Calculated properties

Compound; Space group; System; Theory; Remark; Result
As4Ga5Sb; I-4, no. 82; neutral Ga-on-Sb antisite, supercell of 40 atoms; DSH; doubtful; net μ_spin per cell 2 μ_B
Cd2SnO4; Pbam; Ag substituting for Cd, 1 in 8; MS0; -; "net μ_spin per cell 1 μ_B; maximum spin magnetic moment on a single atom 0.432 μ_B"
Cs2Li3Br5; C2/m; S substituting for Br (4-fold site), 1 in 15; r²SCAN+D3(BJ); -; "net μ_spin per cell 1 μ_B; maximum spin magnetic moment on a single atom 0.412 μ_B"
PtS; P42/m; B substituting for Pt (site 1 of 3), 1 in 16; r²SCAN+rVV10; -; "net μ_spin per cell 1 μ_B; maximum spin magnetic moment on a single atom 0.402 μ_B"
AlCrGa2O6; R3, no. 146; Pt replacing Cr, sublattice concentration 1/4; PBEsol; -; "net μ_spin per cell 10 μ_B; maximum spin magnetic moment on a single atom 2.507 μ_B"
Ca3SbBr3; Pm-3m; Si substituting for Sb, 1 in 4; AM05; doubtful: the moment doesn't fit the electron count, so bands are partly filled on this k-mesh; "net μ_spin per cell 0.778 μ_B; maximum spin magnetic moment on a single atom 0.325 μ_B"
BaBr2F8; I-4; neutral Ba vacancy (8-fold site), 44-atom cell; r²SCAN+rVV10; -; "net μ_spin per cell 2 μ_B; maximum spin magnetic moment on a single atom 0.082 μ_B"
Ni14TaZn; P4/mmm, no. 123; neutral Ta-on-Ni antisite (site 2 of 5), supercell of 32 atoms; PBEsol; doubtful; net μ_spin per cell 6.678 μ_B
GeMgP2; I-42d, no. 122; Nb replacing Ge, sublattice concentration 1/8; BEEF-vdW; -; "net μ_spin per cell 0.998 μ_B; maximum spin magnetic moment on a single atom 0.560 μ_B"
CdMg2O4Zn; I-42m, no. 121; Cu replacing Cd, sublattice concentration 1/8; PBEsol+SOC; -; "net μ_spin per cell 0.968 μ_B; maximum spin magnetic moment on a single atom 0.547 μ_B; largest single-atom μ_orb (magnitude) 0.460 μ_B"
zinc blende BeS; F-43m, no. 216; Pd replacing Be, sublattice concentration 1/27; PBEsol; doubtful: the moment doesn't fit the electron count, so bands are partly filled on this k-mesh; "net μ_spin per cell 1.777 μ_B; maximum spin magnetic moment on a single atom 0.616 μ_B"
ilmenite NiTiO3; R-3; Pb substituting for Ti, 1 in 8; PBEsol; not the ground state; "net μ_spin per cell 16 μ_B; maximum spin magnetic moment on a single atom 1.505 μ_B"